Calculated properties

crystal & symmetry & system & theory & remark & result \\
\hline
the gas-phase reaction BCl3 + H2O → BCl2(OH) + HCl & - & - & r2SCAN-D4//PBE0-D3(BJ) & - & heat of reaction at 298 K (ΔH, negative if exothermic) -56.5 kJ/mol \\
monoclinic HfO2 & P21/c & Co on Hf's site, net spin 4 μB at charge -1 and 3 μB at charge -2 & r²SCAN & the host also self-traps holes; such barriers missed their lab check, and real ones can be far lower & E$_b$ (Marcus), hole capture, q = -2 0.28 eV \\
Si & Fd$\bar{3}$m, #227 & coherent (111) twin boundary, biaxially stretched by 2% in the plane, recurring with a period of 34 Å & HSE06 on r2SCAN geometries & not checked against measurements & calculated bandgap of the fault-free crystal 1.021 eV \\
non-crystalline InGaZnO$_4$ & - & In atom (neighbours O at 2.02, 2.11, 2.11, 2.18 and 2.34 Å; nearest metal Ga at 2.90 Å; 2.34 Å from the defect) at an O vacancy (charge +1; the missing O was bonded to 3 In and 1 Zn; nearest metals Zn at 1.8 Å, In at 2.0 Å, In at 2.3 Å, In at 2.5 Å and Ga at 3.6 Å) & HSE06 on r2SCAN geometries & a learned potential made the glass; this form is never the stable one in HSE06 & N$_s$↑ − N$_s$↓ in the atom's PAW sphere 0.011 electrons; on-site p spin magnetisation within the PAW radius 0.011 electrons; d-orbital spin population in the atom's PAW sphere 0.005 electrons \\